Crystal	System	Theory	Remark	Initial-state contribution to the Ga 1s binding energy shift from the average over Ga atoms in the defect-free film [eV]	Initial-state gallium 1s core-electron binding energy minus that of the same atom without the defect [eV]
amorphous Ga₂O₃	Ga atom (bonded to 4 O; 3.64 Å from the defect) at interstitial H (charge -1; as a hydroxyl; nearest metals Ga at 2.6 Å, Ga at 2.6 Å, Ga at 2.8 Å, Ga at 2.9 Å and Ga at 3.1 Å)	DFT (r2SCAN)	not checked against measurements; a learned potential made the glass; metals trap two of the electrons, and in HSE06 such forms are almost never as stable as charge +1; includes a lasting rearrangement of the glass; without the cell's charged background, about 0.2 eV higher per unit of positive charge; with the core hole its sign may differ	0.14	-0.14
amorphous In-Ga-Zn oxide (In:Ga:Zn = 10:1:1)	Ga atom (bonded to 5 O; 3.70 Å from the defect) at interstitial H (charge -1; as a hydroxyl; nearest metals In at 2.6 Å, In at 2.7 Å, In at 2.7 Å, In at 2.8 Å and In at 2.9 Å)	DFT (r2SCAN)	not checked against measurements; a learned potential made the glass; it may ionize in a larger cell; metals trap two of the electrons, and in HSE06 such forms are almost never as stable as charge +1; without the cell's charged background, about 0.2 eV higher per unit of positive charge; with the core hole its sign may differ	0.27	0.03
amorphous InGaZnO₄	Ga atom (bonded to 4 O; 3.31 Å from the defect) at interstitial H (charge +1; as a hydroxyl; nearest metals Zn at 2.3 Å, Zn at 2.3 Å, Zn at 2.6 Å, Zn at 2.6 Å and In at 2.8 Å)	DFT (r2SCAN)	not checked against measurements; a learned potential made the glass; without the cell's charged background, about 0.2 eV higher per unit of positive charge; with the core hole its sign may differ	0.03	0.16
amorphous In-Ga-Zn oxide (In:Ga:Zn = 1:3:2)	Ga atom (bonded to 4 O; 3.45 Å from the defect) at interstitial H (charge -1; as a hydroxyl; nearest metals Ga at 2.4 Å, Ga at 2.5 Å, Ga at 2.5 Å, Ga at 2.7 Å and In at 3.3 Å)	DFT (r2SCAN)	not checked against measurements; a learned potential made the glass; it may ionize in a larger cell; metals trap two of the electrons, and in HSE06 such forms are almost never as stable as charge +1; without the cell's charged background, about 0.2 eV higher per unit of positive charge; with the core hole its sign may differ	0.07	0.04
a-Ga-Zn-O (cation ratio Ga:Zn = 5:1)	Ga atom (bonded to 5 O; 3.82 Å from the defect) at interstitial H (charge -1; as a hydroxyl; nearest metals Ga at 2.4 Å, Ga at 2.4 Å, Zn at 2.9 Å, Ga at 2.9 Å and Ga at 3.3 Å)	DFT (r2SCAN)	not checked against measurements; a learned potential made the glass; metals trap two of the electrons, and in HSE06 such forms are almost never as stable as charge +1; without the cell's charged background, about 0.2 eV higher per unit of positive charge; with the core hole its sign may differ	-0.22	-0.06
amorphous In-Ga-Zn-O (In:Ga:Zn = 1:1:4)	Ga atom (with a share of the trapped electrons; neighbours O at 1.84, 1.86 and 1.90 Å; nearest metal Zn at 2.51 Å; 1.63 Å from the defect) at an O vacancy (charge 0; the missing O was bonded to 1 Ga and 2 Zn; nearest metals Zn at 1.5 Å, Ga at 1.6 Å, Zn at 1.8 Å, Zn at 3.4 Å and In at 3.6 Å)	DFT (r2SCAN)	not checked against measurements; a learned potential made the glass; with the core hole its sign may differ	-0.08	0.45
a-Ga-Zn-O (cation ratio Ga:Zn = 1:2)	Ga atom (neighbours O at 1.87, 1.92 and 2.02 Å; H at 1.55 Å; nearest metal Zn at 2.82 Å; 1.55 Å from the defect) at an O vacancy holding one H (charge +1; as H on metal; the missing O was bonded to 2 Ga and 1 Zn; nearest metals Ga at 1.7 Å, Zn at 2.9 Å, Ga at 3.0 Å, Zn at 3.4 Å and Zn at 3.4 Å)	DFT (r2SCAN)	not checked against measurements; a learned potential made the glass; without the cell's charged background, about 0.2 eV higher per unit of positive charge; with the core hole its sign may differ	0.32	-0.09
amorphous In-Ga-Zn-O (In:Ga:Zn = 1:3:6)	Ga atom (bonded to 4 O; 3.97 Å from the defect) at an O vacancy holding one H (charge -1; as H on metal; the missing O was bonded to 1 Ga and 3 Zn; nearest metals Ga at 1.7 Å, Zn at 2.0 Å, Zn at 2.7 Å, Zn at 3.1 Å and Zn at 3.2 Å)	DFT (r2SCAN)	not checked against measurements; a learned potential made the glass; it may ionize in a larger cell; metals trap two of the electrons, and in HSE06 such forms are almost never as stable as charge +1; without the cell's charged background, about 0.2 eV higher per unit of positive charge; with the core hole its sign may differ	-0.38	-0.12
amorphous In-Ga-Zn oxide (In:Ga:Zn = 3:1:1)	Ga atom (with a share of the trapped electrons; neighbours O at 1.87, 1.91 and 1.95 Å; nearest metal In at 2.63 Å; 1.64 Å from the defect) at an O vacancy holding one H (charge -1; as H on metal; the missing O was bonded to 2 In and 2 Zn; nearest metals Ga at 1.6 Å, In at 1.6 Å, Zn at 2.1 Å, Ga at 3.2 Å and Zn at 3.4 Å)	DFT (r2SCAN)	not checked against measurements; a learned potential made the glass; it may ionize in a larger cell; metals trap two of the electrons, and in HSE06 such forms are almost never as stable as charge +1; without the cell's charged background, about 0.2 eV higher per unit of positive charge; with the core hole its sign may differ	0.17	0.05
amorphous In-Ga-Zn-O (In:Ga:Zn = 1:2:1)	Ga atom (bonded to 4 O; 2.90 Å from the defect) at interstitial H (charge +1; as a hydroxyl; nearest metals In at 2.7 Å, Ga at 2.9 Å, In at 2.9 Å, Ga at 3.2 Å and Ga at 3.3 Å)	DFT (r2SCAN)	not checked against measurements; a learned potential made the glass; includes a lasting rearrangement of the glass; without the cell's charged background, about 0.2 eV higher per unit of positive charge; with the core hole its sign may differ	0.40	0.15
a-In-Ga-O (cation ratio In:Ga = 2:1)	Ga atom (bonded to 4 O; 2.77 Å from the defect) at an O vacancy holding one H (charge -1; as H on metal; the missing O was bonded to 3 In and 1 Ga; nearest metals In at 1.7 Å, Ga at 2.2 Å, In at 2.2 Å, Ga at 2.5 Å and Ga at 3.5 Å)	DFT (r2SCAN)	not checked against measurements; a learned potential made the glass; metals trap two of the electrons, and in HSE06 such forms are almost never as stable as charge +1; without the cell's charged background, about 0.2 eV higher per unit of positive charge; with the core hole its sign may differ	0.03	-0.05
a-Ga-Zn-O (cation ratio Ga:Zn = 2:1)	Ga atom (neighbours O at 1.79, 1.84 and 1.85 Å; H at 1.60 Å; nearest metal Ga at 2.83 Å; 1.6 Å from the defect) at interstitial H (charge -1; as H on metal; nearest metals Ga at 1.6 Å, Zn at 1.8 Å, Ga at 2.9 Å, Ga at 3.2 Å and Zn at 3.2 Å)	DFT (r2SCAN)	not checked against measurements; a learned potential made the glass; usually not the lowest form at this charge; includes a lasting rearrangement of the glass; without the cell's charged background, about 0.2 eV higher per unit of positive charge; with the core hole its sign may differ	0.34	0.13
a-In-Ga-O (cation ratio In:Ga = 3:1)	Ga atom (bonded to 5 O; 3.90 Å from the defect) at an O vacancy (charge +2; the missing O was bonded to 3 In; nearest metals In at 2.3 Å, In at 2.4 Å, In at 2.5 Å, In at 2.8 Å and Ga at 3.7 Å)	DFT (r2SCAN)	not checked against measurements; a learned potential made the glass; without the cell's charged background, about 0.2 eV higher per unit of positive charge; with the core hole its sign may differ	0.19	0.25
amorphous In-Ga-Zn-O (In:Ga:Zn = 2:3:1)	Ga atom (bonded to 4 O; 3.87 Å from the defect) at an O vacancy holding two H (charge 0; as two H on metals; the missing O was bonded to 2 In, 1 Ga and 1 Zn; nearest metals In at 1.8 Å, Ga at 2.1 Å, Zn at 2.4 Å, In at 2.4 Å and In at 3.4 Å)	DFT (r2SCAN)	not checked against measurements; a learned potential made the glass; with the core hole its sign may differ	-0.45	-0.13
amorphous In-Ga-Zn-O (In:Ga:Zn = 4:2:3)	Ga atom (bonded to 4 O; 3.61 Å from the defect) at interstitial H (charge -1; as H on metal; nearest metals Zn at 1.7 Å, In at 2.0 Å, Zn at 2.4 Å, Ga at 3.2 Å and In at 3.2 Å)	DFT (r2SCAN)	not checked against measurements; a learned potential made the glass; usually not the lowest form at this charge; without the cell's charged background, about 0.2 eV higher per unit of positive charge; with the core hole its sign may differ	-0.08	-0.13
amorphous In-Ga-Zn-O (In:Ga:Zn = 3:1:2)	Ga atom (bonded to 4 O; 2.81 Å from the defect) at an O vacancy holding one H (charge +1; as H on metal; the missing O was bonded to 2 In, 1 Ga and 1 Zn; nearest metals Zn at 1.8 Å, In at 2.0 Å, In at 2.1 Å, Ga at 2.8 Å and Ga at 3.5 Å)	DFT (r2SCAN)	not checked against measurements; a learned potential made the glass; without the cell's charged background, about 0.2 eV higher per unit of positive charge; with the core hole its sign may differ	0.23	0.11